Computed values

1. hexagonal cadmium sulfide, Se-for-S substitution (Se(S)), 1 of 18 replaced: GGA-PBEsol a 4.140 Å, unit cell dimension c 6.737 Å, doped-site bond distance d_avg, averaged over the 4 nearest neighbours 2.617 Å, change in average atomic volume 0.748 %
2. La2InGaO6 (R-3): GGA-PBEsol cell volume per atom 12.8 Å³/atom
3. ordered Zr0.5Ti0.5N (C2/m, No. 12), Hf-for-Zr substitution (Hf(Zr)) (site 2 of 2), doped with 11.1% hafnium: GGA-PBEsol a 5.368 Å, unit-cell parameter b 9.339 Å, unit cell dimension c 5.375 Å, doped-site bond distance d_avg, averaged over the 6 nearest neighbours 2.192 Å, change in average atomic volume -0.237 %
4. NbRu2Al (P4/mmm, No. 123), (110) surface plane, 11.0 Å slab: GGA-PBE mean distance to the closest neighbouring atom 2.611 Å, extent of the slab's atomic coordinates along the surface normal 8.965 Å, closest atom–atom distance 2.522 Å
5. ordered GaTe0.5Se0.5 (P-3m1, No. 164), two-dimensional structure, thickness of 2 layers: LDA (remark: doubtful) ionization potential (IP) 5.57 eV
6. Ga3PAs2 (Imm2, No. 44), (010) surface plane, 17.8 Å slab: HSE06@PBE CBM depth below vacuum 3.84 eV
7. ordered InSe0.5S0.5 (R3m, No. 160): r2SCAN+D3(BJ) effective mass of electrons 0.14 m₀
8. ordered Sn0.25Si0.25Ge0.5SSe (Pm, No. 6), neutral vacancy on the S sublattice (V(S)) (next to 1 Ge and 2 Si), 24 atoms per supercell: r2SCAN+D3(BJ) (remark: doubtful) mean density of states in a window of roughly ±0.4 eV centred on EF 0.089 states/eV per atom
9. WSeTe (R3m, No. 160): B3LYP calculated Eg^dir 2.343 eV
10. 1T-chromium ditelluride (P-3m1, No. 164), two-dimensional structure, thickness of 4 layers: rVV10 mean distance to the closest neighbouring atom 2.723 Å, out-of-plane distance between the outermost atoms 21.81 Å, average spacing between adjacent layers 6.208 Å
11. rock-salt ZnO (Fm-3m), (001) surface, 13.0 Å film: rigid-ion Morse (force field) surface energy 1.01 J/m^2
12. GaSe (P-6m2), sheet, 1 layer: MS2 CBM depth below vacuum 3.58 eV; vs experiment: GaSe (phase not stated): electron affinity = 3.35 eV